Computed values

- In2SeS [#187], P substituting for Se, dopant: P, 25%: PBEsol+D3(BJ) (remark: doubtful) total spin moment m_s of the cell 0.013 μB, highest spin moment of any atom 0.010 μB
- MgO [Ibam], N substituting for O (site 1 of 3), 1 in 24: TASK total spin moment m_s of the cell 0.990 μB, highest spin moment of any atom 0.577 μB
- iron(II) pyroborate [#2], neutral Fe-on-B antisite defect (site 1 of 2), 36 atoms per supercell: HISS total spin moment m_s of the cell 37 μB, highest spin moment of any atom 4.014 μB
- SnSr4O6 [#167], Ga substituting for Sn, 1/4 substitution: r²SCAN total spin moment m_s of the cell 1 μB, highest spin moment of any atom 0.131 μB